compound & theory & remark & terrace hopping rate per path at 25 °C [s⁻¹] & terrace hopping rate per path at 100 °C [s⁻¹] & terrace hopping rate per path at 250 °C [s⁻¹] & terrace hopping rate per path at 400 °C [s⁻¹] \\
\hline
isolated Ti adatom at the A step of stepped Rh(111) (square microfacet) & transition-state theory on PBEsol & the same calculation in r2SCAN+rVV10 missed its lab check on barriers & 1.7e+07 & 2e+08 & 3.1e+09 & 1.5e+10 \\